Calculated properties

HSE06 hybrid DFT predicts that a regular Si atom (as a self-trapping site) near the interface of HfO2/SiO2 on Si0.75Ge0.25(001) strained to Si (0.9 Å into the amorphous SiO2 from interface 3, the second interface of SiO2 with HfO2, at a site bonded to 4 O) (remark: one site in one model; shallow levels aren't counted) has a stable charge from the valence band maximum to the conduction band minimum of Si0.75Ge0.25 of 0.00 e. HISS gives an O vacancy in the near-interface region of SiO2 on strained Si0.75Ge0.25(001) (matched to Si) (a-SiO2 side, 1.8 Å from interface 1, site with 2 Si nearest neighbors) (remark: one site in one model; shallow levels aren't counted) a stable charge from the valence band maximum to the conduction band minimum of Si0.75Ge0.25 of 0.00 e.